Simulation summary

Within optB86b-vdW, Ba3Lu2O5Cl2 in #139 is found to have a ρ of 6.51 g/cc and an energy above the convex hull of competing phases of -37 meV/atom.